Sn4Rh2LaCa (space group P-1) was studied in PET-OMat-S (machine-learned potential), where its formation energy equals -0.71 eV per atom.
A freestanding sheet of V2ZrHfS8 (space group C2/m) (1L) was studied in HSE06+D3(BJ) (remark: doubtful: it includes the strain energy of another functional's geometry), where its formation energy equals -1.30 eV per atom.
Pt2Ni3Al5 (space group P4/mmm) was studied in BLYP (remark: doubtful: it includes the strain energy of another functional's geometry), where its formation energy equals -0.73 eV per atom.
SrSbO3 (space group R3) was studied in MACE-MPA-0+D3(BJ) (machine-learned potential), where its formation energy equals -2.25 eV per atom.
Co4TaNbTi2Si4 (space group Pmm2) was studied in r2SCAN (remark: doubtful: it includes the strain energy of another functional's geometry), where its formation energy equals -0.33 eV per atom.
CsCl-type TlLa was studied in PET-OMAD-S (machine-learned potential), where its formation energy equals -0.45 eV per atom.
InRh3Mg2 (space group P4/mmm) was studied in r2SCAN+SOC, where its formation energy equals -0.52 eV per atom.
WMoNb10 (space group C2/m) was studied in PET-MAD-S 1.6 (machine-learned potential), where its formation energy equals -0.02 eV per atom.
Within SevenNet-l3i5 (machine-learned potential), Al6NiTi (space group C2) (remark: doubtful: it relaxed to a cell whose proportions differ from the given one's by over 8%) is found to have a formation energy of -0.33 eV per atom.
Mg2Pd5Al (space group Pbam) was studied in vdW-DF2 (remark: doubtful: it includes the strain energy of another functional's geometry), where its formation energy equals -0.72 eV per atom.
bismuth niobate (BiNbO4) (space group Cmc21) was studied in LDA (remark: doubtful: it includes the strain energy of another functional's geometry), where its formation energy equals -2.39 eV per atom.
MnCu4Se4 (space group I-42m) was studied in optPBE-vdW (remark: doubtful: it includes the strain energy of another functional's geometry), where its formation energy equals -0.22 eV per atom.
Within HSE06, ZnHgSSe (space group P2221) is found to have a formation energy of -0.58 eV per atom.
Within HSE06, MnPdCaGe2 (space group I-4m2) (remark: doubtful: it includes the strain energy of another functional's geometry) is found to have a formation energy of -0.62 eV per atom.
Within r2SCAN, NbSnS4 (space group C2/m) (remark: doubtful: it includes the strain energy of another functional's geometry) is found to have a formation energy of -0.76 eV per atom.
MoTiV2O8 (space group Cmm2) was studied in r2SCAN, where its formation energy equals -2.66 eV per atom.
Within BLYP, RhAl3 (space group P63/mmc) (remark: doubtful: it includes the strain energy of another functional's geometry) is found to have a formation energy of -0.66 eV per atom.
strontium orthogermanate (Sr2GeO4) (space group P21/c) was studied in TM (remark: doubtful: it includes the strain energy of another functional's geometry), where its formation energy equals -2.64 eV per atom.
Within LDA, Al3Ga3In2N8 (space group R3m) (remark: doubtful: it includes the strain energy of another functional's geometry) is found to have a formation energy of -0.65 eV per atom.
Within PBEsol, Ag2CdI4 (space group I-42m) is found to have a formation energy of -0.53 eV per atom.
Within MACE-MPA-0 (machine-learned potential), Ni4Mo3Ta3Ru6 (space group Fmm2) is found to have a formation energy of -0.02 eV per atom.
Within PBEsol, Sc5PSe4 (space group I4/m) is found to have a formation energy of -1.70 eV per atom.
GaScMg (space group P-62m) was studied in PBEsol, where its formation energy equals -0.44 eV per atom.
calcium hafnate (CaHfO3) (space group R-3) was studied in SevenNet-l3i5+D3(BJ) (machine-learned potential), where its formation energy equals -3.47 eV per atom. As measured, CaHfO3 (Pnma) has a formation enthalpy of -433 kcal/mol (298 K).